Task: estimate the DFT-r2SCAN result for an O atom (bonded to 1 In, 1 Ga and 1 Zn; 3.90 Å from the defect) at an O vacancy holding one H (charge +1; as H on metal; the missing O was bonded to 1 In and 2 Ga; nearest metals In at 2.0 Å, Ga at 2.7 Å, Ga at 2.9 Å, Zn at 3.2 Å and Zn at 3.3 Å) in InGaZnO4 (amorphous, low density, 4.75 g/cm³) (remark: such values missed their lab check; a learned potential made the glass; includes a lasting rearrangement of the glass).
Answer: C_Q (e²qQ/h) of ¹⁷O 4.57 MHz and electric-field-gradient (EFG) asymmetry η 0.66